| crystal | case | functional | remark | ⁶⁹Ga quadrupole coupling constant [MHz] | local spin population from Voronoi analysis [electrons] |
|---|---|---|---|---|---|
| gallium nitride | P_{N}-Fe_{Ga}, charge +1, spin 2, about C3v symmetry, nucleus: Ga with 4 N at 1.92 to 1.98 Å, 2.91 Å from the atom with the most spin, mean of 3 alike | DD-PBE0 on HSE06 geometries | may be spin-contaminated | 15.8 | 0.004 |